{"formula": "Cu6Zn6Al", "sg": "I4/mmm", "case": "start: PBEsol", "xc": "G0W0@PBEsol", "lifetime of holes at 2 eV by G0W0 from PBEsol [fs]": 18.1, "inelastic mean free path of holes at 2 eV by G0W0 from PBEsol [nm]": 9.5, "inelastic mean free path of electrons at 5 eV by G0W0 from PBEsol [nm]": 4.8}